compound & symmetry & case & theory & result \\
\hline
BeTiIrGa & F-43m & - & hybrid DFT (HSE06) & average electron effective mass 3.22 mₑ \\
monoclinic BiYSr$_2$O$_2$Te$_3$ & Cm & +1.2% biaxial strain in the (001) plane & hybrid DFT (HSE06) & lattice constant a 14.50 angstrom; cell length b 4.332 angstrom; c-axis length 9.621 angstrom; D$_{calc}$ 5.747 g/cm3; mean nearest-neighbour distance 2.497 angstrom; d$_{min}$(Y–first shell) 2.034 angstrom \\